Computed values

Task: estimate the r²SCAN+rVV10 result for Zr incorporated on the Ti sublattice in TiRh5 (space group Cmmm) (1 in every 6 substituted).
Answer: substitutional energy 0.02 eV

Q: What does MACE-MPA-0 (machine-learned potential) give for Mn3Pt2Ni5 (space group Pmmm) (remark: doubtful: it relaxed to a cell whose proportions differ from the given one's by over 8%)?
A: The B_0 is 159 GPa.

Task: estimate the DFT (r2SCAN) result for a (1 0 0)-oriented surface of W2Mo8Cr (space group C2/m) (15.3 Å thick layer).
Answer: average DOS within approximately ±0.2 eV of the Fermi level 0.714 states/eV per atom

Task: estimate the HSE06+D3(BJ) result for AlSe (space group R-3m).
Answer: volume 23.9 A^3/atom

Q: What does DFT (r2SCAN) give for Ge incorporated on the Ga sublattice in AgCuGa (space group P-6m2) (1 in every 12 substituted)?
A: The average DOS within approximately ±0.4 eV of the Fermi level is 0.278 states/eV per atom.

Q: What does hybrid DFT (HSE06) give for a (10-10)-oriented surface of Hf2As (space group P-62m) (6.2 Å thick layer) (remark: doubtful: it includes the strain energy of another functional's geometry)?
A: The γ_surf is 1.53 J m⁻².

Task: estimate the vdW-DF-C09 result for a neutral In vacancy (site 4 of 5) in In5GaP3As3 (space group Cm) (36-atom cell).
Answer: theoretical maximum gap around the Fermi energy 0.285 eV and theoretical ε(lowest unoccupied) − ε(highest occupied) 0.000 eV

Q: What does r²SCAN+rVV10 give for CuMoO4 (space group Cmcm)?
A: The largest local spin magnetic moment μ_spin is 0.710 μ_B.

Q: What does hybrid DFT (HSE06) give for the (11-20) surface of SrCu2Se2 (space group P-3m1) (8.2 Å film)?
A: The E_vac − E_VBM is 4.34 eV.

Task: estimate the DFT (PBEsol) result for the (110) surface of TaSi2C3 (space group Cmc21) (4.9 Å film).
Answer: average DOS within approximately ±0.2 eV of the Fermi level 0.396 states/eV per atom

Q: What does DFT (PBEsol) give for TaSb (space group P213)?
A: The volume is 19.5 A^3/atom.

Task: estimate the hybrid DFT (HSE06) result for a (1 0 1)-oriented surface of Ca9In4 (space group I4/m) (4.9 Å thick layer).
Answer: average DOS within approximately ±0.2 eV of the Fermi level 0.368 states/eV per atom

Q: What does DFT (PBEsol) give for Sr2Ir2Sn (space group C2/c)?
A: The B_0 is 79 GPa.

Task: estimate the DFT (LDA) result for a (11-20)-oriented surface of BaLa2Co (space group P-3m1) (10.1 Å thick layer) (remark: doubtful: it includes the strain energy of another functional's geometry).
Answer: γ_surf 0.82 J m⁻²

Task: estimate the rMS-RPBEl result for a (10-10)-oriented surface of Mg4NiAu2 (space group R-3m) (3.9 Å thick layer).
Answer: vacuum work function 3.42 eV

Task: estimate the optB88-vdW result for a neutral native Rb interstitial in Rb2CrF6 (space group Fm-3m) (36-atom supercell).
Answer: average DOS within approximately ±0.4 eV of the Fermi level 0.437 states/eV per atom, spin polarization near the Fermi level 100 %, total spin moment m_s of the cell 9 μ_B and largest local spin magnetic moment μ_spin 2.157 μ_B

Task: estimate the hybrid DFT (HSE06) result for the (0001) surface of ZrTi2Ni9 (space group R-3m) (12.5 Å film) (remark: doubtful: it includes the strain energy of another functional's geometry).
Answer: γ_surf 2.32 J m⁻²

Task: estimate the DFT (PBEsol) result for a neutral O vacancy (next to 1 In and 2 Sn) in In2Ga2SnO8 (space group C2/m) (39-atom cell).
Answer: theoretical maximum gap around the Fermi energy 1.632 eV and theoretical ε(lowest unoccupied) − ε(highest occupied) 1.632 eV

Q: What does DFT (r2SCAN) give for a neutral Li-site vacancy in Li3TaO4 (space group I-43m) (32-atom supercell)?
A: The avg. 1NN radial relaxation around the defect (+ outward, − inward) is 0.073 angstrom and the greatest distance moved by any host atom is 0.132 angstrom.

Q: What does hybrid DFT (HSE06) give for NiPtBi2 (space group P-3m1)?
A: The theoretical energy band gap is 0.00 eV.

Q: What does AM05 give for the (001) surface of ZnTa2O6 (space group P42/mnm) (4.6 Å film)?
A: The γ_surf is 2.68 J m⁻².

Q: What does SOGGA give for a (1 0 0)-oriented surface of Ni3B (space group I-4) (8.3 Å thick layer)?
A: The vacuum work function is 4.85 eV.

Q: What does DFT (PBEsol) give for Sb incorporated on the Se sublattice (site 5 of 6) in a sheet of Pt2SSe3 (doped with 8.33% antimony) (remark: doubtful)?
A: The vacuum work function is 5.73 eV.

Task: estimate the DFT (r2SCAN) result for TaIr5 (space group Cmmm).
Answer: unit-cell parameter a 3.883 angstrom, b 11.64 angstrom and unit-cell parameter c 3.891 angstrom